{"formula": "stannite-type Cu2HgSiTe4", "case": "Ti_Hg defect, 1 in 4", "xc": "r²SCAN", "net μ_spin per cell [Bohr magnetons]": 1.988, "maximum local spin moment [Bohr magnetons]": 1.595}
{"formula": "AlB2LuO6", "sg": "R-3", "case": "Cd_Al defect, 1 in 4", "xc": "vdW-DF2", "net μ_spin per cell [Bohr magnetons]": 0.999, "maximum local spin moment [Bohr magnetons]": 0.083}
{"formula": "BaLi2MnO8V2", "sg": "P-3", "case": "neutral antisite vanadium on the Li sublattice, 42-atom cell", "xc": "r²SCAN", "net μ_spin per cell [Bohr magnetons]": 19, "maximum local spin moment [Bohr magnetons]": 4.250}
{"formula": "GeHf3O8", "sg": "P2/m", "case": "Y_Hf defect (site 1 of 2), 1 in 6", "xc": "r²SCAN", "net μ_spin per cell [Bohr magnetons]": 1, "maximum local spin moment [Bohr magnetons]": 0.768}
{"formula": "Ba3CaGe2O8", "sg": "P-3m1", "case": "H substituting for O (2-fold site), 1 in 16", "xc": "GGA-PBEsol", "net μ_spin per cell [Bohr magnetons]": 1, "maximum local spin moment [Bohr magnetons]": 0.218}
{"formula": "F8LiNaY2", "sg": "Cmcm", "case": "Li_i (q = 0) defect, 24-atom cell", "xc": "r²SCAN", "remark": "doubtful: two programs disagree under PBEsol", "net μ_spin per cell [Bohr magnetons]": 1}
{"formula": "CrSn4Se8", "sg": "R-3m", "case": "neutral Sn vacancy (site 1 of 2), 26-atom cell", "xc": "HSE", "net μ_spin per cell [Bohr magnetons]": 6, "maximum local spin moment [Bohr magnetons]": 3.038}
{"formula": "Ag3C6K2N6Na", "sg": "P-31m", "case": "V_N (q = 0) defect, 36-atom cell", "xc": "GGA-PBEsol", "net μ_spin per cell [Bohr magnetons]": 3}
{"formula": "monoclinic GaTe", "sg": "C2/m", "case": "Ni substituting for Ga (site 1 of 3), 1 in 18", "xc": "LDA", "remark": "doubtful: the moment doesn't fit the electron count, so bands are partly filled on this k-mesh", "net μ_spin per cell [Bohr magnetons]": 0.740, "maximum local spin moment [Bohr magnetons]": 0.420}
{"formula": "Ba2O9V3", "sg": "P2_1", "case": "Rh_V defect (site 2 of 3), 1 in 6", "xc": "GGA-PBEsol", "net μ_spin per cell [Bohr magnetons]": 2, "maximum local spin moment [Bohr magnetons]": 0.513}
{"formula": "Ba2LaO6Ru", "sg": "R-3", "case": "Te_Ru defect, 1 in 4", "xc": "r²SCAN", "remark": "not the ground state", "net μ_spin per cell [Bohr magnetons]": 8, "maximum local spin moment [Bohr magnetons]": 1.657}
{"formula": "In3AlAs4", "sg": "R3m", "case": "neutral As vacancy (site 6 of 8), 48-atom cell", "xc": "HISS", "remark": "doubtful", "net μ_spin per cell [Bohr magnetons]": 1}